DFT results

Formula & Symmetry & System & Functional & Lowest optical phonon frequency at Γ (imaginary shown as negative) [cm-1] \\
\hline
Hf2ZnN & P63/mmc, No. 194 & under 3 GPa pressure & PET-OMat-S (machine-learned potential) & 40.96 \\
InGa3P3As & R3m, No. 160 & using the InGa3P3Sb cell parameters & PBEsol & 50.33 \\